Computed values

* CsSnI3 (Pnma): a learned potential, which relaxed it where DFT didn't MLIP-relaxed volume 46.52 Å3/atom, MLFF formation energy at the MLFF-optimized geometry -1.016 eV atom⁻¹, energy above the convex hull after relaxation with a machine-learned potential alone 54 meV per atom